Computed values

PBEsol run on TiVGe₂ (Imm2, orthorhombic) finished: computed VBM–CBM gap = 0.00 eV
HSE06@PBE run on (0001) α-quartz SiO₂ surface, 9.1 Å slab finished: computed VBM–CBM gap = 5.54 eV [experiment: bulk SiO2 (quartz, P3121): band gap = 9.0 eV (approximate)]
PBE run on Cd₂HgZn₂Se₅ (Cm, monoclinic) finished: computed VBM–CBM gap = 0.28 eV
HSE06@PBE run on (001) Al₄GeO₈ surface (C2/m, monoclinic), 15.2 Å slab finished: computed VBM–CBM gap = 3.94 eV
PBE0@PBE run on Sn₃GeO₄ (P2₁, monoclinic), atomically thin sheet, 1 monolayer finished: computed VBM–CBM gap = 3.79 eV
r2SCAN run on AuCu₅, (001) thin film, slab thickness ca. 13 Å, Miller indices {111} in the underlying cubic lattice, Zn substitution at the outermost Cu positions finished: computed VBM–CBM gap = 0.00 eV
revPBE+D3(BJ) run on Al₅InP₆ (Cm, monoclinic) finished: computed VBM–CBM gap = 1.65 eV
PBE+SOC run on zinc blende GeC (F4̄3m, cubic) finished: computed VBM–CBM gap = 1.63 eV
PBE run on InScAl2O6 (P21/c), (001) surface, 7.7 Å film finished: computed VBM–CBM gap = 1.36 eV
PBE run on tetragonal perovskite SrZrO₃ finished: computed VBM–CBM gap = 3.73 eV
HSE06 run on γ-LiAlO₂ finished: computed VBM–CBM gap = 6.50 eV
PBE run on (110) fluorite-type PtAl₂ surface, 6.3 Å slab finished: computed VBM–CBM gap = 0.00 eV [experiment: bulk PtAl2 (Fm-3m): band gap = 0 eV (a metal, no gap)]